DFT results

With LAK + Boltzmann transport with a constant mean free path, we obtain for SrHg3 [P63/mmc] (r2SCAN structure) (remark: the same calculation in r2SCAN missed its lab check; a component's sign depends on the scattering that is assumed) an ordinary weak-field Hall coefficient at 295 K (negative if electron-like) (field along a) of -3.58 ×10⁻¹⁰ m³/C, an ordinary weak-field Hall coefficient at 295 K (negative if electron-like) (field along c) of 1.66 ×10⁻¹⁰ m³/C and an ordinary weak-field Hall coefficient at 295 K (negative if electron-like) (averaged over directions) of -1.83 ×10⁻¹⁰ m³/C.